Calculated properties

With r2SCAN+rVV10, we obtain for SrBiO₂Br (#63) an energy of formation of -2.19 eV per atom.

Calculations on lithium tetrabromogallate (LiGaBr₄) (#14) with HSE06+D3 yield an energy of formation of -1.21 eV per atom.